1. low-density amorphous InGaZnO4 (5.24 g/cm³), O atom (neighbours Ga at 1.84 Å (which has 4 O), Zn at 1.89 Å (4 O), In at 2.20 Å (5 O)), defect-free quenched configuration #4, spectral broadening 1 eV, measured ZnO peak used as the energy calibration standard: LAK with a full core hole on r2SCAN geometries (remark: not checked against measurements; a learned potential made the glass) peak cross-section of the O K-edge absorption (1st of 3 peaks) 0.84 Mb, peak cross-section of the O K-edge absorption (2nd of 3 peaks) 0.94 Mb, peak cross-section of the O K-edge absorption (3rd of 3 peaks) 0.52 Mb